First-principles data

| Crystal | System | Theory | Remark | Thermochemical threshold energy at 0 K [eV] |
|---|---|---|---|---|
| the gas-phase dissociative electron attachment e⁻ + GeH(OH) → GeH + OH⁻ | - | ωB97M-V//ωB97X-D3(BJ) | not checked against measurements | 2.54 |
| gas-phase dissociative electron attachment e⁻ + GeH2(NHMe2) → GeH2⁻ + HNMe2 | - | ωB97M-V//ωB97X-D3(BJ) | not checked against measurements | 0.15 |
| gas-phase dissociative electron attachment e⁻ + TeCl(OEt) → Te(OEt) + Cl⁻ | - | ωB97M-V//ωB97X-D3(BJ) | not checked against measurements | -0.85 |
| gas-phase dissociative electron attachment e⁻ + GaMe(OH) → GaMe + OH⁻ | - | CCSD(T)//ωB97X-D3(BJ) | not checked against measurements | 1.12 |
| gas-phase ion-pair formation e⁻ + SnEt2Cl → SnEtCl⁻ + C2H5⁺ + e⁻ | - | B2GP-PLYP-D3(BJ)//ωB97X-D3(BJ) | not checked against measurements | 8.07 |
| the gas-phase dissociative electron attachment e⁻ + C4H2 → CHCCC + H⁻ | parent molecule: butadiyne | r²SCAN-D4//ωB97X-D3(BJ) | not checked against measurements | 4.71 |
| gas-phase ion-pair formation e⁻ + HfCl3(OEt) → HfCl3⁻ + OEt⁺ (rearranged) + e⁻ | - | B2GP-PLYP-D3(BJ)//ωB97X-D3(BJ) | not checked against measurements | 10.45 |
| gas-phase dissociative electron attachment e⁻ + NiCp(OH) → NiCp + OH⁻ | - | B2GP-PLYP-D3(BJ)//ωB97X-D3(BJ) | not checked against measurements | 1.75 |
| gas-phase dissociative ionization e⁻ + SiMe(OMe) → SiMe⁺ + OCH3 + 2 e⁻ | - | CCSD(T)//ωB97X-D3(BJ) | not checked against measurements | 11.77 |
| Si(NH2)2⁺ + Cl + 2e⁻ channel in electron ionization of gaseous SiCl(NH2)2 | - | B2GP-PLYP-D3(BJ)//ωB97X-D3(BJ) | not checked against measurements | 10.88 |
| the gas-phase dissociative ionization e⁻ + HfI(NMe2)2 → Hf(NMe2)2⁺ + I + 2 e⁻ | - | r²SCAN-D4//ωB97X-D3(BJ) | not checked against measurements | 9.56 |
| SeCl⁺ + Cl + 2e⁻ channel in electron ionization of gaseous SeCl2 | - | PBE0-D3(BJ)//ωB97X-D3(BJ) | not checked against measurements | 11.79 |